Calculated properties

Within r²SCAN+SOC, Ag2ZnAuLa2 (space group Cm) (remark: doubtful: it includes the strain energy of another functional's geometry) is found to have a mixing enthalpy with respect to Pmm2 La2AuAg3 and Pmm2 La2AuZn3 of -9.273 meV per atom.
La4Au2Zn3Ag3 (space group Fmm2) was studied in r²SCAN+SOC (remark: doubtful: it includes the strain energy of another functional's geometry), where its mixing enthalpy with respect to Pmm2 La2AuAg3 and Pmm2 La2AuZn3 equals -14.93 meV per atom.